At the r²SCAN+rVV10 level, a 2D sheet of Sn2S2SeTe (Pm, No. 6) (1-layer-thick film) (remark: doubtful) shows an ionization energy of 5.85 eV.